Computed values

We ran r2SCAN+rVV10 on a free-standing (110) film of 8 cation layers cut from monoclinic (P21/c) HfO2 (with 1 × (O replaced by 2 Cl) on each face per 38 Å² cell) (remark: not checked against measurements) and found that its effective coordination number in cation layer 1 (counted from the surface, mean of both faces) is 5.9, its effective coordination number in cation layer 2 (counted from the surface, mean of both faces) is 6.7, its effective coordination number in cation layer 3 (counted from the surface, mean of both faces) is 6.7 and its effective coordination number in cation layer 4 (counted from the surface, mean of both faces) is 6.7.